Simulation summary

[PET-MAD (a learned potential)] O hopping along Si⁰-Si³⁺-O at a Si(001)/SiO2 interface, model B (entry 4: Si-Si 2.36 Å, Si-O-Si 134°): energy change in the hop = 5.88 eV, migration barrier = 6.17 eV
[r2SCAN (CP2K, relaxed, mesh: 1)] Al hopping along Si¹⁺-Si³⁺-O at a rough Si(001)/SiO2 interface (entry 16: Si-Si 2.34 Å, Si-O-Si 138°) with charge +2: energy change in the hop = -0.578 eV, migration barrier = 1.83 eV
[PET-MAD (a learned potential)] Ge hopping along Si³⁺-O-Si⁴⁺ at a rough Si(001)/SiO2 interface (across 14: Si-O-Si 141°): energy change in the hop = 0.0294 eV, migration barrier = 0.847 eV
[HSE06 (VASP, on relaxed structures, test path: True)] Si jump along O–Si(IV)–O around site 25 (120° and 124° Si–O–Si angles) in +1.5%-strained a-SiO₂ (structural model E): energy change in the hop = 0.514 eV, migration barrier = 1.64 eV
[HSE06 (VASP, on relaxed structures)] P hop via Si³⁺-O-Si⁴⁺ at the Si(110)–SiO₂ interface (model A, crossing site 19, ∠Si-O-Si = 143°, ε = +5.0%): energy change in the hop = 0.0122 eV, migration barrier = 1.62 eV
[r2SCAN (CP2K, relaxed)] Se hopping along O-Si⁴⁺-O at a Si(001)/SiO2 interface, model B (around 21: Si-O-Si 150° and 141°): energy change in the hop = -1.02 eV, migration barrier = 0.41 eV
[PET-MAD (a learned potential)] Ga migration along O–Si⁴⁺–O at the Si(001)/SiO₂ interface (model A, site 5, Si–O–Si angles 131° and 146°): energy change in the hop = 2.04 eV, migration barrier = 2.47 eV
[PET-MAD (a learned potential)] C hopping along C(for Si³⁺)-C(for O)-C(for Si³⁺) at a Si(110)/SiO2 interface, model H (across 38: Si-O-Si 162°): energy change in the hop = -0.548 eV, migration barrier = 0.868 eV
[PET-MAD (a learned potential)] B diffusion step along O-Si⁴⁺-O (site 102, θ(Si-O-Si) = 141°, 162°) in an amorphous SiO₂ network with a V_O defect: energy change in the hop = -0.269 eV, migration barrier = 2.99 eV
[r2SCAN (VASP, relaxed, test path: True)] site-to-site hopping of sulfur along the Si⁰–Si²⁺–O linkage at the SiO₂/Si(001) boundary (model A, entry 55, Si–Si bond of 2.37 Å, Si–O–Si bond angle of 148°): energy change in the hop = 2.61 eV, migration barrier = 3.72 eV
[PET-MAD (a learned potential)] Ga hopping along Ge(for Si³⁺)-O-Si⁴⁺ at a Si(001)/SiO2 interface, model B (across 25: Si-O-Si 153°): energy change in the hop = 0.412 eV, migration barrier = 0.98 eV